| Formula | Case | Theory | Remark | +1/0 CTL referenced to the 4H-SiC VBM [eV] |
|---|---|---|---|---|
| Si vacancy with added 2 H near the interface of nitrided SiO2 on 4H-SiC(11-20) | 2.2 Å deep in the 4H-SiC, measured from interface 1 | HSE06 | one site in one model; a metastable level; a broken-symmetry spin state; this method missed its lab check | 0.54 |